Computed values

Formula & System & Theory & Remark & Result \\
\hline
amorphous HfO2 with 6.7×10¹⁴ OH/cm² & reaction O-H* + HfCp2Cl2 → O-Hf(C5H5)2Cl* + HCl (HfCp2Cl2 = dichlorobis(cyclopentadienyl)hafnium) at a full inhibitor layer of aniline (bound by aniline + OH* → C6H6N* + H2O; 4.2 per nm²), cell footprint 1.19 nm², gas pressure set to 10 Pa & transition-state theory on HSE06-D3(BJ)//r2SCAN+rVV10 & not checked against measurements; from a constrained structure, not a true saddle; one patch of a glass that a learned potential made; with estimated vibrations & log10 of the surface reaction rate constant relative to the adsorbed state, k in s⁻¹, T = 250 °C -28.8 \\
amorphous Al2O3 with 7.2×10¹⁴ OH/cm² & reaction O-H* + Ru(tmm)(CO)3 → O-Ru(CO)3(tmm·H)* (Ru(tmm)(CO)3 = tricarbonyl(trimethylenemethane)ruthenium) at a full inhibitor layer of acetic acid (bound by AcOH + OH* → C2H3O2* + H2O; 5.4 per nm²), less one molecule per cell,, cell footprint 1.11 nm², gas pressure set to 10 Pa & transition-state theory on optB88-vdW//r2SCAN+rVV10 & not checked against measurements; one patch of a glass that a learned potential made; the reference layer relaxed to a lower form; the slab has a lower form; with estimated vibrations & log10 of the surface reaction rate constant relative to the adsorbed state, k in s⁻¹, T = 250 °C -4.6 \\
SiOCH model surface of methylated a-SiO2 (2.8 Si-CH3/nm², 1.4 OH/nm²) & reaction Ru(acac)2(CO)2 → Ru(acac)2(CO)* + CO (Ru(acac)2(CO)2 = bis(acetylacetonato)dicarbonylruthenium) at a full inhibitor layer of (dimethylamino)trimethylsilane (bound by SiMe3(NMe2) + H* → SiC3H9* + C2H7N; 0.7 per nm²), cell footprint 1.45 nm², gas pressure set to 10 Pa & transition-state theory on ωB97M-V//r2SCAN+rVV10 & not checked against measurements; one patch of a glass that a learned potential made; the slab may have a lower form; with estimated vibrations & log10 of the surface reaction rate constant relative to the adsorbed state, k in s⁻¹, T = 250 °C -4.6 \\
bare TiN(100) & reaction Ru(PhEt)(Et-chd) → Ru(PhEt)* + Et-chd* (Ru(PhEt)(Et-chd) = (1-ethyl-1,4-cyclohexadiene)(ethylbenzene)ruthenium) at a full inhibitor layer of pyridine (bound by pyridine → C5H4N* + ½ H2; 4.5 per nm²), 1.78 nm² cell, gas at 10 Pa & transition-state theory on rev-vdW-DF2//r2SCAN+rVV10 & not checked against measurements; a structure isn't fully relaxed; a surface atom is drawn up, over an unknown barrier; from a constrained structure, not a true saddle; its electronic state is in doubt; with estimated vibrations & log10 of the surface reaction rate constant relative to the adsorbed state, k in s⁻¹, T = 250 °C -54.6 \\
amorphous WO3 with 4.1 × 10¹⁴ OH/cm² (model of W native oxide) & reaction MoF6 → MoF5* + F*, cell footprint 1.46 nm², gas pressure set to 10 Pa & transition-state theory on rev-vdW-DF2//r2SCAN+rVV10 & this method missed its lab check on sticking probabilities; from a constrained structure, not a true saddle; one patch of a glass that a learned potential made; with estimated vibrations & log10 of the surface reaction rate constant relative to the adsorbed state, k in s⁻¹, T = 250 °C 12.8; lg(k_rev/s⁻¹), T = 250 °C 10.4; log10 of the gross forward rate per site in s⁻¹ at 250 °C, not corrected for the reverse reaction 4.0 \\
Si(110):H with one Si–H bond per top-layer atom & reaction Si-H* + SiHCl3 → Si-SiHCl2* + HCl, cell footprint 1.25 nm², gas pressure set to 10 Pa & transition-state theory on optB88-vdW//r2SCAN+rVV10 & r2SCAN+rVV10 missed its lab check on sticking probabilities; with estimated vibrations & log10 of the surface reaction rate constant relative to the adsorbed state, k in s⁻¹, T = 250 °C -11.7 \\
amorphous Si3N4 with 4.3 NH2 and 4.3 NH per 100 Å² of surface & reaction Mo(CO)6 → Mo(CO)5* + CO at a full inhibitor layer of CF3COOH (bound by CF3COOH + NH2* → C2O2F3* + NH3; 3.4 per nm²), less one molecule per cell,, cell footprint 1.16 nm², gas pressure set to 10 Pa & transition-state theory on optB88-vdW//r2SCAN+rVV10 & not checked against measurements; its edge-sharing tetrahedra may be unusually reactive; one patch of a glass that a learned potential made; the slab has a lower form; with estimated vibrations & log10 of the surface reaction rate constant relative to the adsorbed state, k in s⁻¹, T = 250 °C -1.9 \\
bare ruthenium(0001) & reaction SiMe2Cl2 → SiC2H6* + Cl* + Cl* (in which further bonds part too; SiMe2Cl2 = dichlorodimethylsilane), cell footprint 1.01 nm², gas pressure set to 10 Pa & transition-state theory on rev-vdW-DF2//r2SCAN+rVV10 & this method missed its lab check on sticking probabilities; with estimated vibrations & log10 of the surface reaction rate constant relative to the adsorbed state, k in s⁻¹, T = 250 °C 7.8 \\